First-principles data

| Compound | Theory | Remark | Cahill-Watson-Pohl minimum thermal conductivity at T = 300 K [W m⁻¹ K⁻¹] | High-temperature limit of the Cahill-Pohl minimum thermal conductivity [W m⁻¹ K⁻¹] | Longitudinal sound velocity v$_l$ [km s⁻¹] | Transverse sound velocity [km s⁻¹] |
|---|---|---|---|---|---|---|
| amorphous SiBCN (atomic ratio Si:B:C:N = 18:49:6:27, density 2.467 g/cm³) | r2SCAN+rVV10 | a learned potential made the glass | 1.7 | 2.7 | 10.3 | 6.04 |
| amorphous La67Mg23Hf10 oxide | r2SCAN+rVV10 | a learned potential made the glass | 0.78 | 0.85 | 4.72 | 2.37 |
| amorphous HfZrLaO$_x$ (Hf:Zr:La = 39:36:25) | r2SCAN+rVV10 | a learned potential made the glass | 0.90 | 1.0 | 5.06 | 2.57 |
| amorphous Ge–Te–S (17 at.% Ge, 33 at.% Te and 50 at.% S) | r2SCAN+rVV10 | a learned potential made the glass; its conductivities tend to be high | 0.28 | 0.28 | 2.35 | 1.29 |
| amorphous Ge–Sb–Se (10 at.% Ge, 11 at.% Sb and 79 at.% Se) | r2SCAN+rVV10 | a learned potential made the glass; its conductivities tend to be high | 0.24 | 0.24 | 2.07 | 1.09 |
| amorphous Si-Ca-O-N (cation ratio Si:Ca = 75:25, N/(N+O) = 0.51) | r2SCAN+rVV10 | a learned potential made the glass | 1.3 | 1.6 | 7.29 | 4.13 |
| amorphous Ge–Si–Te (22 at.% Ge, 25 at.% Si and 53 at.% Te) | r2SCAN+rVV10 | a learned potential made the glass; its conductivities tend to be high | 0.31 | 0.31 | 2.67 | 1.49 |
| amorphous Si77Ti23 oxide | r2SCAN+rVV10 | a learned potential made the glass | 0.97 | 1.1 | 5.43 | 3.21 |
| amorphous tantalum gallium oxide (Ga/(Ta+Ga) = 0.21) | r2SCAN+rVV10 | a learned potential made the glass | 0.77 | 0.82 | 3.99 | 2.24 |
| amorphous Si90Y10 oxide | r2SCAN+rVV10 | a learned potential made the glass; the cells have voids | 0.95 | 1.1 | 5.43 | 3.16 |
| amorphous Al80Mg15Si5 oxide | r2SCAN+rVV10 | a learned potential made the glass | 1.4 | 1.8 | 7.68 | 4.31 |
| amorphous SiAlHfO$_x$ (Si:Al:Hf = 40:31:29) | r2SCAN+rVV10 | a learned potential made the glass | 1.0 | 1.1 | 5.31 | 2.92 |
| melt-quenched amorphous indium zinc zirconium oxide (In₀.₄Zn₀.₃₇Zr₀.₂₃O₁.₄₃) | r2SCAN+rVV10 | a learned potential made the glass | 0.91 | 1.0 | 5.11 | 2.50 |
| amorphous AlSiPO$_x$ (Al:Si:P = 49:32:19) | r2SCAN+rVV10 | a learned potential made the glass | 1.1 | 1.4 | 6.33 | 3.66 |
| amorphous Ga–Ge–Se (5 at.% Ga, 20 at.% Ge and 75 at.% Se) | r2SCAN+rVV10 | a learned potential made the glass; its conductivities tend to be high | 0.25 | 0.26 | 2.14 | 1.18 |
| amorphous Sb31Se56S13 | r2SCAN+rVV10 | a learned potential made the glass; its conductivities tend to be high | 0.27 | 0.28 | 2.29 | 1.22 |
| amorphous SiPAlO$_x$ (Si:P:Al = 68:17:15) | r2SCAN+rVV10 | a learned potential made the glass; the cells have voids | 1.0 | 1.2 | 5.55 | 3.43 |
| amorphous silicon barium oxide (Ba/(Si+Ba) = 0.05) | r2SCAN+rVV10 | a learned potential made the glass | 1.0 | 1.2 | 5.64 | 3.40 |
| amorphous Sn–Ge–As–Te (5 at.% Sn, 26 at.% Ge, 19 at.% As and 50 at.% Te) | r2SCAN+rVV10 | a learned potential made the glass; its conductivities tend to be high | 0.28 | 0.28 | 2.40 | 1.33 |
| amorphous Ge–As–Te–Se (25 at.% Ge, 14 at.% As, 33 at.% Te and 28 at.% Se) | r2SCAN+rVV10 | a learned potential made the glass; its conductivities tend to be high | 0.25 | 0.25 | 2.19 | 1.18 |
| amorphous Si-Al-Y-O-N (cation ratio Si:Al:Y = 65:30:5, N/(N+O) = 0.55) | r2SCAN+rVV10 | a learned potential made the glass | 1.4 | 1.9 | 8.17 | 4.62 |
| amorphous GeS (atomic ratio Ge:S = 50:50) | r2SCAN+rVV10 | a learned potential made the glass; its conductivities tend to be high | 0.48 | 0.50 | 3.47 | 1.95 |
| amorphous Ga–Se (24 at.% Ga and 76 at.% Se) | r2SCAN+rVV10 | a learned potential made the glass; its conductivities tend to be high | 0.29 | 0.30 | 2.36 | 1.31 |
| amorphous SiAlLiO$_x$ (Si:Al:Li = 62:26:12) | r2SCAN+rVV10 | a learned potential made the glass | 1.1 | 1.3 | 5.99 | 3.54 |